- AuGa2Pt9 in P4/mmm: r2SCAN occupation n_4p per Ga atom 2.1, EF-referenced center of mass of the occupied Ga 4p partial DOS -5.03 eV
- AsBiCrO6 in C2: r²SCAN+U occupation n_6s per Bi atom 1.8, band center ε_6s − E_VBM of occupied Bi states -8.44 eV, occupation n_6p per Bi atom 1.2, band center ε_6p − E_VBM of occupied Bi states -4.52 eV, occupation n_3d per Cr atom 3.9, band center ε_3d − E_VBM of occupied Cr states -3.11 eV